formula; symmetry; system; method; remark; result
IGZO; R3m; Cr-on-Ga substitution (Cr(Ga)); DD-RSH-CAM; "less sure for a partly filled d or f shell; the host's gap may be too wide; this method missed its lab check"; "charge-state transition level (+1/+2) referenced to the VBM 0.30 eV; charge-state transition level (+1/+2) under the CBM 4.18 eV"
hafnium zirconate; Cmmm; interstitial Co atom (Coᵢ); HSE06; "a lower state may be missing; less sure for a partly filled d or f shell; a charge may not be stable; the host's gap may be too narrow; this method missed its lab check"; "charge-state transition level (+3/+4) referenced to the VBM 0.29 eV; charge-state transition level (+3/+4) under the CBM 5.07 eV"
ScAl₇N₈; Cm; Pd-on-Sc substitution (Pd(Sc)), alloy with an ordered atomic arrangement; DD-RSH-CAM; "less sure for a partly filled d or f shell; a charge may not be stable; the carriers may be the host's own"; "charge-state transition level (+2/+3) referenced to the VBM 0.17 eV; charge-state transition level (+2/+3) under the CBM 5.84 eV"
InAlP2; P-4m2; interstitial Cl; HSE06; "a lower state may be missing; a charge may not be stable; this method missed its lab check"; "charge-state transition level (0/+1) referenced to the VBM 1.28 eV; charge-state transition level (0/+1) under the CBM 0.99 eV; charge-state transition level (−1/0) referenced to the VBM 1.36 eV; charge-state transition level (−1/0) under the CBM 0.90 eV"
anosovite-type tritantalum pentanitride; -; Se-on-N substitution (Se(N)), occupying 8f with 3 Ta neighbours at an average 2.01 Å; HSE06; "an unsure finite-size correction; this method missed its lab check"; "charge-state transition level (+3/+5) referenced to the VBM 0.69 eV; charge-state transition level (+3/+5) under the CBM 1.58 eV"
zinc-blende ZnS; F4̄3m; Ag-on-Zn substitution (Ag(Zn)), total magnetic moment 2 μB for q = +1 and 1 μB for q = 0; HISS; this method missed its lab check; "charge-state transition level (0/+1) referenced to the VBM 0.08 eV; charge-state transition level (0/+1) under the CBM 3.84 eV"
magnesia; -; complex of a Li-on-Mg substitution and a Ti-on-Mg substitution (Li(Mg)–Ti(Mg)), minimum-energy configuration at every charge state; DD-r2SCAN; not checked against measurements; "charge-state transition level (−1/0) referenced to the VBM 6.43 eV; pressure dependence of the (0/-1) level above EV, d(ET − EV)/dP 21 meV/GPa; shift per unit pressure of the (0/-1) trap depth measured from the conduction band edge, EC − ET 44 meV/GPa"
stibnite antimony(III) sulfide; Pnma; interstitial F atom (Fᵢ); DD-RSH-CAM; "a lower state may be missing; this method missed its lab check"; "charge-state transition level (−1/+1) referenced to the VBM 0.68 eV; charge-state transition level (−1/+1) under the CBM 1.14 eV"
aluminium nitride; -; complex of a Ca-on-Al substitution and a N-site vacancy (Ca(Al)–V(N)), total magnetic moment 1 μB for q = +1 and 0 μB for q = 0; HISS; this method missed its lab check; "charge-state transition level (0/+1) referenced to the VBM 2.27 eV; charge-state transition level (0/+1) under the CBM 4.35 eV"
beta-Si3N4; P63/m; Nb on Si's site; r2SCAN with HSE06 band edges; "less sure for a partly filled d or f shell; an unsure finite-size correction; the host's gap may be too narrow; this method missed its lab check"; "charge-state transition level (−3/−1) referenced to the VBM 5.14 eV; charge-state transition level (−3/−1) under the CBM 0.62 eV"
fluorite calcium difluoride; -; Bi-on-Ca substitution (Bi(Ca)); G0W0 from r2SCAN + r2SCAN relaxation energies; "spin-orbit coupling matters here, and is left out; an unsure finite-size correction; the carriers may be the host's own; a charge may not be stable; the host's gap may be too narrow; not converged with the cell's size; not checked against measurements"; "charge-state transition level (+2/+3) referenced to the VBM 1.56 eV; charge-state transition level (+1/+2) referenced to the VBM 1.77 eV"
hafnon (hafnium orthosilicate); -; Cu-on-Hf substitution (Cu(Hf)), total magnetic moment 2 μB for q = -1 and 1 μB for q = -2; HISS; this method missed its lab check; "charge-state transition level (−2/−1) referenced to the VBM 1.77 eV; charge-state transition level (−2/−1) under the CBM 6.44 eV"